Simulation summary

Crystal; Symmetry; Case; Method; Remark; Result
CoIn₂; Fm-3m; in the unit cell of PdIn₂; r2SCAN; -; magnetization M 0.6 μ_B/atom
Sn₃CuAg₂; R-3c; -; PBEsol; -; near-Fermi-level density of states (DOS, window half-width ≈ 0.4 eV) 0.366 states/eV per atom
C6H8O4; P1; at 3 GPa; TASK; doubtful: the cell's symmetry or starting geometry may have kept it from a lower structure; hole effective mass (harmonic mean over directions) 4.299 mₑ
Cs₄IrS₄; C2/m; -; HISS; not the ground state; calculated energy gap 1.3 eV
NbW2Mo8; C2/m; -; r2SCAN; -; near-Fermi-level density of states (DOS, window half-width ≈ 0.4 eV) 0.521 states/eV per atom
γ-TeO₂; -; -; HSE06+BSE; -; median optical transition energy E_med 6.204 eV
Li₅PTe; P4/mmm; in the unit cell of Li₅PSe; PET-OMat-S (machine-learned potential); -; "Hill shear modulus 40.65 GPa; modulus of elasticity (Hill average) 96.75 GPa; C11 125.9 GPa; C12 -1.12 GPa; C13 34.46 GPa; C33 81.38 GPa"
Pd4In3Sn2; C2/m; -; PET-OMat-S (machine-learned potential); -; V/N 21 Å^3/atom